Formula & Case & Theory & Remark & d(Zn–O) between the attacked and leaving atoms [Å] & Zn–H distance (attacked atom to the molecule's attacking atom) [Å] & Distance between the attacking H of the molecule and the transferred H [Å] & Distance d(O–H) between the leaving and transferred atoms [Å] \\
\hline
amorphous Zn2SiO4 & reaction Zn-O + H2 → Zn-H + H-O of one molecule with one Zn-O bond, at one 1.94 Å bond picked as typical, with the attacked Zn bonded to 4 O, and the leaving O to 1 Si and 2 Zn at angles of 101° and 134° to the bond, in the product & r2SCAN+rVV10 & a learned potential made the glass; other bonds change too; reducing the cations instead may be far more favourable & 2.62 & 1.57 & 2.82 & 1.01 \\